Calculated properties

Q: What does r2SCAN+U give for ScCoMgCu4Cs4F24 (P2/m)?
A: The ρ is 4.13 g/cm3 and the signed distance to the hull of all other phases (positive above) is 26 meV/atom.